- C8H22CeCl3O3 in P-1, No. 2: r2SCAN+rVV10 C45 -0.4 GPa, C46 -1.0 GPa, C56 0.9 GPa
- Ca2IrCuGa in Imm2, No. 44: r²SCAN C44 26.7 GPa, C55 48.5 GPa, C66 25.6 GPa
- Ti3GaO in Cmcm: r²SCAN C11 223 GPa, C12 144 GPa, C13 140 GPa, C22 236 GPa, C23 98.2 GPa, C33 277 GPa
- Ca2MoO4F in C2/m, No. 12: r2SCAN+U C11 165 GPa, C12 58.5 GPa, C13 90.5 GPa, C22 234 GPa, C23 54.5 GPa, C33 190 GPa
- ScNiC2 in Amm2, No. 38: r²SCAN C11 232 GPa, C12 51.7 GPa, C13 77.9 GPa, C22 469 GPa, C23 215 GPa, C33 395 GPa
- C15H12ClN3O in P-1, No. 2: r2SCAN+rVV10 C44 7.0 GPa, C55 4.9 GPa, C66 4.4 GPa, C14 -1.5 GPa, C15 1.5 GPa, C16 -2.0 GPa
- Ni7Cu4Zn in P-1, No. 2: r²SCAN C11 322 GPa, C12 140 GPa, C13 112 GPa, C22 311 GPa, C23 111 GPa, C33 343 GPa
- strontium hexafluorotitanate in R-3, No. 148: r²SCAN C15 -7.5 GPa
- Pt3In2Sn2 in C2/m, No. 12: r²SCAN C46 7.2 GPa
- C4H8Br4STe in P-1, No. 2: r2SCAN+rVV10 C11 23.0 GPa, C12 6.5 GPa, C13 5.4 GPa, C22 18.9 GPa, C23 7.2 GPa, C33 21.2 GPa
- Ta5Nb4Ru in P4/mmm, No. 123: r²SCAN C11 288 GPa, C12 177 GPa, C13 155 GPa, C33 287 GPa, C44 54.9 GPa, C66 58.0 GPa
- FeCo2 in Cmcm, No. 63: r²SCAN C44 148 GPa, C55 158 GPa, C66 64.4 GPa
- Eu5Rh2 in C2/c, No. 15: r²SCAN C11 54.3 GPa, C12 23.1 GPa, C13 27.1 GPa, C22 47.6 GPa, C23 28.6 GPa, C33 60.0 GPa
- TaNiSe5 in Cmcm, No. 63: r2SCAN+rVV10 C44 4.3 GPa, C55 37.0 GPa, C66 8.6 GPa
- CsAgMgTe2 in I-4m2, No. 119: r2SCAN+rVV10 C11 52.6 GPa, C12 11.1 GPa, C13 15.6 GPa, C33 35.6 GPa, C44 13.3 GPa, C66 10.2 GPa
- SrCaNi4Sn2 in P-6m2, No. 187: r²SCAN C11 175 GPa, C12 80.1 GPa, C13 19.1 GPa, C33 90.6 GPa, C44 16.6 GPa
- Mg3IrCu2In3 in P-62m, No. 189: r²SCAN C11 145 GPa, C12 55.8 GPa, C13 56.3 GPa, C33 101 GPa, C44 28.6 GPa
- BaMg2F6 in P4/mmm, No. 123: r²SCAN C11 137 GPa, C12 36.8 GPa, C13 66.2 GPa, C33 103 GPa, C44 20.8 GPa, C66 45.4 GPa
- Ba2Mg12Ge7 in P-3, No. 147: r²SCAN C11 111 GPa, C12 25.6 GPa, C13 19.8 GPa, C33 104 GPa, C44 38.0 GPa, C14 -0.8 GPa
- PbCu3V2O8Cl2 in Ibam, No. 72: r²SCAN C44 32.4 GPa, C55 55.6 GPa, C66 32.0 GPa
- Pb2TmSbO6 in R-3, No. 148: r²SCAN C15 13.8 GPa
- C2H5CdN3O5S in P-1, No. 2: r2SCAN+rVV10 C24 6.1 GPa, C25 -1.9 GPa, C26 0.6 GPa, C34 1.0 GPa, C35 -5.0 GPa, C36 -8.1 GPa
- Sr3Au2In in P4/mmm: r²SCAN C11 64.3 GPa, C12 24.9 GPa, C13 27.9 GPa, C33 60.5 GPa, C44 21.0 GPa, C66 22.2 GPa
- La2Rh4IrB4 in Fmmm, No. 69: r²SCAN C44 81.0 GPa, C55 97.4 GPa, C66 89.8 GPa
- AgCuRuO4 in Imma, No. 74: r²SCAN C11 154 GPa, C12 74.9 GPa, C13 114 GPa, C22 272 GPa, C23 103 GPa, C33 182 GPa
- MgZnGa5 in P4/mmm, No. 123: r²SCAN C11 95.8 GPa, C12 27.2 GPa, C13 55.6 GPa, C33 69.3 GPa, C44 4.4 GPa, C66 15.6 GPa
- InGaCrF6 in C2, No. 5: r2SCAN+U C44 10.8 GPa, C55 9.7 GPa, C66 12.4 GPa, C15 2.6 GPa, C25 -4.9 GPa, C35 -1.3 GPa
- cubic double perovskite strontium aluminum niobate: r²SCAN C11 315 GPa, C12 119 GPa, C44 128 GPa
- Ba3Ga3N5 in P-1, No. 2: r²SCAN C11 150 GPa, C12 61.4 GPa, C13 54.3 GPa, C22 155 GPa, C23 78.4 GPa, C33 148 GPa
- TiNi2Cu2 in Immm, No. 71: r²SCAN C11 194 GPa, C12 194 GPa, C13 132 GPa, C22 199 GPa, C23 142 GPa, C33 269 GPa
- CaNTe in P21/c: r2SCAN+rVV10 C46 -5.8 GPa
- titanium diselenide in Fd-3m, No. 227: r²SCAN C11 73.5 GPa, C12 33.0 GPa, C44 33.2 GPa